DFT results

Bi⁻ + O channel of DEA to gaseous BiO; CCSD(T)//ωB97X-D3(BJ) (remark: not checked against measurements); thermochemical threshold energy at 0 K 2.59 eV
wet-etch step in which HF and H3O⁺ in water jointly break the Hf-O bond of the HfO2 cluster model Hf(OH)3-OHf(OH)3, 3 more waters included explicitly, 1 mol dm⁻³ etchant with its components already associated, metal first takes up the new ligand; ωB97M-V/SMD//B3LYP-D4 (remark: this method missed its lab check; includes the metal's uptake of water; the metal may hold too few waters; forms with a further bridge, which can be much lower, were left out); Gibbs energy of the reactant complex relative to the separated reactants (25 °C) -167.6 kJ/mol; Gibbs energy of the first transition state relative to the separated reactants (Hf-F forms, 25 °C) -124.3 kJ/mol; Gibbs energy of the intermediate relative to the separated reactants (with the bond whole and a new group other than water on the metal, 25 °C) -206.0 kJ/mol; Gibbs energy of the second transition state relative to the separated reactants (Hf-O breaks, 25 °C) -138.5 kJ/mol; Gibbs energy of the product complex relative to the separated reactants (25 °C) -186.8 kJ/mol
elementary step WBr* + H* → W* + HBr* on tetragonal WSi2(112) with Si termination; r2SCAN+rVV10//rev-vdW-DF2 (remark: the same calculation in rev-vdW-DF2 missed its lab check; no saddle was found on the path; the top lies below the separated reactants or products); energy of the proposed path's top above the separately adsorbed reactants 3.15 eV
alpha-quartz SiO2 in P3221, F on O's site next to a vacancy of Si, charge -3, C1 symmetry, local vibrational mode: the only one found about its light atoms, mainly a stretch of Si-F, in a phonon gap; DFT-r2SCAN (remark: further local modes may be missing); share of the mode's kinetic energy (on the defect's F) 0.49; share of the mode's kinetic energy (on a Si 1.57 Å from the defect's F) 0.43; angle of the motion from the c axis (for the defect's F) 41 degrees
InGaZnO4 with an amorphous structure, O atom (bonded to 1 In, 1 Ga and 1 Zn; 3.02 Å from the defect) at interstitial H (charge -1; as H on metal; nearest metals Zn at 1.7 Å, In at 2.1 Å, Zn at 2.9 Å, Ga at 3.0 Å and In at 3.2 Å); LAK on r2SCAN geometries (remark: such values missed their lab check; a learned potential made the glass; usually not the lowest form at this charge; includes a lasting rearrangement of the glass); quadrupole coupling C_Q of ¹⁷O 4.43 MHz
step in which adsorbed CH3C(O)CC(CH)O and adsorbed O react to give adsorbed CH2C(O)CC(CH)O and adsorbed OH on Ir(211); RPBE//rev-vdW-DF2; activation barrier from the separately adsorbed reactants 1.34 eV
gaseous MoO2(SiH3)I; ωB97X-D3(BJ) (remark: a species has a lower, rearranged form); dipole moment 2.09 D
bond cleavage in gaseous Si(O)HBr⁻ yielding SiHBr⁻ and a neutral O atom; ωB97M-V//ωB97X-D3(BJ) (remark: not checked against measurements); dissociation energy at 0 K 6.06 eV
clean w-ZnO(10-10), reaction Zn(hfac)* + Hhfac(g) → Zn(hfac)2* + H* (on O) at a top Zn atom (originally bonded to 3 O), 1.34 nm² slab cell; ωB97M-V//r2SCAN+rVV10 (remark: not checked against measurements; a state may be metastable; crowded by its periodic images); reaction energy of the ligand's uptake -1.85 eV
one cobalt atom on an unsupported 1H-phase MoTe2 monolayer with one tellurium vacancy on the upper side, landing site when arriving from above; r2SCAN+rVV10 (remark: this method missed its lab check); height above the sheet's mid-plane 1.23 Å
the reaction Ta(CH3O)3(NH3)* → Ta(CH3O)3(NH2)* + H* on N-terminated ε-TaN(10-11); optB88-vdW//rev-vdW-DF2 (remark: this method puts whole depositions too far uphill); reaction energy (each species adsorbed separately) -1.72 eV
gas-phase negative ion formation via e⁻ + C6F12O → CF3CFC(O)CF(CF3)2⁻ + F, parent molecule: perfluoro(2-methyl-3-pentanone); ωB97M-V//ωB97X-D3(BJ) (remark: not checked against measurements); thermochemical threshold energy at 0 K 1.15 eV
the aqueous cleavage of the Sn-O bond of Sn(OH)3-OSn(OH)3 (a cluster model of SnO2) by water, 1 further explicit water, in pure water, hydrolysis; LC-ωPBE-D3(BJ)/SMD//B3LYP-D4 (remark: this method missed its lab check; the metal has fewer neighbors than in many solids, so may react far more easily than its film; the metal may hold too few waters; ωB97M-V's barriers on metals are below measured ones; forms with a further bridge, which can be much lower, were left out); Gibbs energy barrier at 25 °C (largest rise from the reactants or any minimum reached first) 32.2 kJ/mol; log10 of the Eyring rate per bond in s⁻¹ (25 °C, in pure water) 7.2
a-Si3N4 slab terminated by NH2 (4.3 nm⁻²) and NH (4.3 nm⁻²), reaction Co(CO)3(NO) → Co(CO)2(NO)* + CO, 1.16 nm² supercell, gas pressure 10 Pa; transition-state theory on HSE06-D3(BJ)//r2SCAN+rVV10 (remark: r2SCAN+rVV10 missed its lab check on sticking probabilities; its edge-sharing tetrahedra may be unusually reactive; its electronic state is in doubt; one patch of a glass that a learned potential made; the adsorbed and transition states count from slightly different forms of the surface; the slab has a lower form); log10 of the net rate per site in s⁻¹, ignoring competing reactions (150 °C) -5.4; log10 of the net rate per site in s⁻¹, ignoring competing reactions (250 °C) -4.4; log10 of the net rate per site in s⁻¹, ignoring competing reactions (350 °C) -3.6; log10 of the net rate per site in s⁻¹, ignoring competing reactions (450 °C) -3.1
tetragonal (P42/nmc) Hf0.5Zr0.5O2 with Al on 6.25% of the cation sites, Ga on 6.25% of the cation sites and compensating vacancies on 3.12% of the O sites, stress-free, one quasi-random Hf14Zr14Al2Ga2O62 cell; DFT-HSE06 (remark: not checked against measurements; the tetragonal cell is distorted, and is tetragonal only on average); shortest edge of the pseudocubic cell 5.038 Å; middle edge of the pseudocubic cell 5.085 Å; longest edge of the pseudocubic cell 5.224 Å
the reaction SiH3Cl* → SiH3* + Cl* on Si-terminated Mo3Si(110); harmonic transition-state theory on RPBE//rev-vdW-DF2; log10 of the forward rate constant in s⁻¹ (200 °C) 9.6; log10 of the forward rate constant in s⁻¹ (300 °C) 10.2; log10 of the forward rate constant in s⁻¹ (400 °C) 10.5; log10 of the backward rate constant in s⁻¹ (300 °C, per site at unit coverages) 11.7; log10 of the reaction probability per collision from the gas (300 °C) -0.1
ZrO2:La,Al (P21/c monoclinic), La on 3.12% and Al on 3.12% of cation sites, compensating vacancies on 1.56% of O sites, relaxed lattice parameters and positions (zero stress), one Zr30LaAlO63 SQS, no configurational averaging; DFT (LDA) (remark: not checked against measurements); mean optical permittivity 5.23
the gas-phase protolysis Rh(CH2CHCH2)(CO)2 + HI → RhI(CO)2 + CH3CHCH2; CCSD(T)//ωB97X-D3(BJ) (remark: the same calculation in ωB97M-V missed its lab check on transition metals' reaction enthalpies); reaction enthalpy at 298 K 3.7 kJ/mol
gaseous BCl3(NMe3), name: trichloro(trimethylamine)boron; ωB97M-V//ωB97X-D3(BJ) (remark: not checked against measurements); vertical ionization energy 10.14 eV; adiabatic ionization energy (the cation is in loosely held pieces) 8.80 eV
CH3CCH* on W(110); r2SCAN+rVV10//rev-vdW-DF2 (remark: the same calculation in rev-vdW-DF2 missed its lab check on binding energies); harmonic free energy of adsorption at 10 Pa (200 °C) -3.58 eV; harmonic free energy of adsorption at 10 Pa (300 °C) -3.30 eV; harmonic free energy of adsorption at 10 Pa (400 °C) -3.03 eV
amorphous mixed oxide of indium, gallium and zinc in the atomic proportions 2:2:1, Ga atom (bonded to 5 O at 1.86 to 2.28 Å), pristine, quenched model 4; r2SCAN with semicore states (remark: such values missed their lab check; a learned potential made the glass); quadrupole coupling C_Q of ⁷¹Ga 15.7 MHz
aqueous half-reaction [MoO(OH)(H2O)4]²⁺ + H⁺ + e⁻ ⇌ [MoO(H2O)5]²⁺; ωB97M-V/SMD//B3LYP-D4 with 12 explicit outer waters (remark: the method's mean absolute error on like measurements is 0.19 V; a structure keeps a stray imaginary mode); standard reduction potential vs SHE 0.18 V
scission of surface-bound CH3CH(CH)NCH into surface-bound CH3CHCH and HCN on the Al/Co termination of CoAl(110); harmonic transition-state theory on optB88-vdW//rev-vdW-DF2 (remark: the same calculation in rev-vdW-DF2 missed its lab check on barriers); log10 of the forward rate constant in s⁻¹ (200 °C) 8.0; log10 of the forward rate constant in s⁻¹ (300 °C) 9.0; log10 of the forward rate constant in s⁻¹ (400 °C) 9.7; log10 of the backward rate constant in s⁻¹ (300 °C, per site at unit coverages) 1.2
amorphous mixed oxide of indium, gallium and zinc in the atomic proportions 1:1:2, Zn atom (bonded to 4 O; 3.01 Å from the defect) at an O vacancy holding one H (charge -1; as H on metal; the missing O was bonded to 2 Ga and 1 Zn; nearest metals Ga at 1.6 Å, Zn at 2.0 Å, In at 3.0 Å, Zn at 3.2 Å and Zn at 3.4 Å); DFT-r2SCAN (remark: not checked against measurements; a learned potential made the glass; it may ionize in a larger cell; metals trap two of the electrons, and in HSE06 such forms are almost never as stable as charge +1; includes a lasting rearrangement of the glass; without the cell's charged background, about 0.2 eV higher per unit of positive charge; with the core hole its sign may differ); initial-state Zn 1s binding-energy shift (relative to its element's mean in the defect-free film) 0.08 eV; initial-state Zn 1s binding-energy shift (relative to the same atom without the defect) 0.09 eV
amorphous In-Ga-O with In:Ga = 3:1, O atom (bonded to 1 In and 2 Ga at 1.81 to 2.19 Å), pristine, quenched model 2; LAK on r2SCAN geometries (remark: such values missed their lab check; a learned potential made the glass); quadrupole coupling C_Q of ¹⁷O 5.12 MHz
wurtzite GaN with Be on 6.25% of the cation sites and compensating vacancies on 2.08% of the N sites, stress-free, one quasi-random Ga45Be3N47 cell; r2SCAN+rVV10; density 5.918 g/cm³; effective polar phonon frequency (perpendicular to c) 558 cm-1; effective polar phonon frequency (along c) 539 cm-1
cubic Ga7Pd3 in No. 229, r2SCAN lattice parameters and atomic positions; DFT-r2SCAN; product ρλ of resistivity and mean free path (constant mean free path) 17.5 ×10⁻¹⁶ Ω m²
gas-phase dissociative ionization e⁻ + HfCl4(OMe2) → HfCl3(OMe2) + Cl⁺ + 2 e⁻; r2SCAN-D4//ωB97X-D3(BJ) (remark: not checked against measurements); thermochemical threshold energy at 0 K 18.14 eV
wurtzite AlN with Mg on 8.33% of the cation sites and Si on 8.33% of the cation sites, (0001) film at +1% biaxial strain, one quasi-random Al40Mg4Si4N48 cell; DFT-PBEsol (remark: not checked against measurements); longitudinal sound speed along c at open circuit 10.34 km/s
H transfer to the surface, AlH3(N(CH3)3)* → AlH2(N(CH3)3)* + H*, on Ni(111); rev-vdW-DF2 (remark: it probably has a faster way to split); Al-H distance in the transition state (breaking bond) 2.01 Å; magnitude of the transition state's imaginary frequency (rigid slab) 220 cm-1; net Bader charge on the adsorbate in the transition state 0.82 e; zero-point correction to the forward barrier -0.04 eV
gas-phase reaction Ti(NMe2)(OMe)3 → Ti(NMe2)(OMe)2 + OMe; a collision-limit estimate on r2SCAN-D4//PBE0-D3(BJ) (remark: not checked against measurements); log10 of an upper bound on the high-pressure rate constant in s⁻¹ (200 °C) -25.0; log10 of an upper bound on the high-pressure rate constant in s⁻¹ (300 °C) -17.3; log10 of an upper bound on the high-pressure rate constant in s⁻¹ (400 °C) -11.9
interstitial O2 in a-InGaZnO with In:Ga:Zn = 1:4:1, at a site beside a void where it rests at charge 0 as a triplet O2 molecule, with O bonded to Zn at 2.37 Å, and O bonded to Zn at 2.50 Å; DFT-HSE06 (remark: a learned potential made the glass; not checked against measurements, and a related check on crystals missed; one site in one model); effective correlation energy U 0.72 eV